{"compound": "bixbyite indium sesquioxide", "system": "Tc at the In position (Tc_In), charge +2, spin 1, on the In site with 6 O at a mean 2.19 Å, about C2 symmetry, nucleus: In with 6 O at 2.10 to 2.32 Å, 3.87 Å from the atom with the most spin, mean of 2 alike", "method": "DD-PBE0 on HSE06 geometries", "CQ(¹¹⁵In) [MHz]": -171, "site spin magnetisation (Voronoi-cell integration) [electrons]": 0.001}
{"compound": "TaN", "space_group": "P-6m2", "system": "Sb migration by the vacancy mechanism, on Ta's site, paired with a vacancy of Ta", "method": "r2SCAN", "remark": "not checked against measurements", "solute–vacancy binding energy (positive = attractive) [eV]": 0.60}
{"compound": "CO-precovered Mo(110) (12.5 CO per nm²) with adsorbed NH2NH", "system": "slab area 1.12 × 10⁻¹⁴ cm² per cell", "method": "r2SCAN+rVV10//rev-vdW-DF2", "remark": "the same calculation in rev-vdW-DF2 missed its lab check on clean surfaces", "E_f (vs. NH3(g), H2(g)) [eV]": -0.17, "coverage-induced change in adsorption energy from the clean surface (positive if weaker) [eV]": 0.18}
{"compound": "Si–O bond cleavage in SiF3-OSi(OH)3 (a cluster model of SiO2) by H3PO4 in aqueous solution", "system": "1 M etchant, 4 more waters treated explicitly, associative channel", "method": "ωB97M-V/SMD//B3LYP-D4", "remark": "this method missed its lab check; the vibrations don't confirm a saddle", "Gibbs free energy of activation ΔG‡ at 25 °C for the greatest climb from the reactants or any previously reached minimum [kJ mol⁻¹]": 40.8, "log10 of the reaction rate per bond in 1/s from the Eyring equation at 25 °C with 1 M etchant": 5.6, "Eyring log(k2/M⁻¹ s⁻¹) per bond at 25 °C and infinite dilution": 5.6}